CaPtP (space group P-3m1), neutral Ca vacancy, 54-atom cell, from the pure elements by HSE06 (remark: doubtful: it includes the strain energy of another functional's geometry) → defect formation energy 3.52 eV
Tl$_{2}$HgSiTe$_{4}$ (space group I-42m, #121), neutral Si monovacancy, 32-atom supercell, elemental reference states by mBEEF (remark: doubtful: it includes the strain energy of another functional's geometry) → defect formation energy 1.52 eV
Ba$_{3}$Co$_{4}$Ge$_{4}$ (space group I-43m, #217), neutral Co self-interstitial, 33-atom supercell, elemental reference states by AM05 (remark: doubtful: it includes the strain energy of another functional's geometry) → defect formation energy 2.14 eV
WMoS4, neutral S-on-Mo antisite in a sheet, 24-atom cell, from the pure elements by r2SCAN → defect formation energy 6.49 eV